{"compound": "In4BN2Sb3", "space_group": "R3m, No. 160", "method": "HSE06", "volume [Å³/atom]": 22.5}
{"compound": "Zn2NaKSb2", "space_group": "P-3m1, No. 164", "method": "PET-OMAD-S+D3(BJ) (machine-learned potential)", "lowest optical phonon at the zone centre (negative if imaginary) [cm⁻¹]": 38.47, "mean lattice thermal conductivity at 300 K [W/(m K)]": 1.396, "lattice thermal conductivity across the c axis at 300 K [W/(m K)]": 1.864, "lattice thermal conductivity along the c axis at 300 K [W/(m K)]": 0.458, "mean lattice thermal conductivity at 300 K with a single isotope of each element [W/(m K)]": 1.403}
{"compound": "YCo4Ga", "space_group": "F-43m", "system": "-3% uniaxial strain along [001]", "method": "HSE06", "remark": "without LO-TO splitting", "top optical phonon [cm-1]": 307}
{"compound": "CaCsCO3F", "space_group": "P-6m2, No. 187", "method": "PBEsol", "remark": "doubtful", "hole mass (harmonic mean over directions) [m_e]": 1.604}